According to LDA, NaAgF₆ (space group R3̄) has a volume per atom of 12 Å³ per atom.

At the rVV10 level, Pt3TeS3Se2 (space group P3m1) shows an elastic stiffness constant C33 of 42.48 GPa, an elastic stiffness constant C44 of 29.92 GPa and an isotropic Poisson ratio (VRH) of 0.253.

At the B3PW91 level, Li2Pb2Se3 (space group C2/m) shows a calculated bandgap energy of 1.7 eV.

According to r²SCAN, Al₂In₂PAsSb₂ (space group Fmm2) (ε_[100] = -1%, uniaxial) has a volume per atom of 28 Å³ per atom.